[r2SCAN on HSE06 geometries] hafnia (HfO2) [Pca21], C-H pair (C_{O}–H_{i}), charge 0, spin 1/2, on the O site with 3 Hf at a mean 2.10 Å, about C1 symmetry, nucleus: O with 4 Hf at 2.14 to 2.28 Å and 1 H at 2.34 Å, 2.73 Å from the atom with the most spin (remark: this charge is never the stable one; the electron may be partly the host's own): ¹⁷O nuclear quadrupole coupling e²Qq/h = -1.48 MHz, spin-up minus spin-down electron count in the atom's Voronoi cell = 0.021 electrons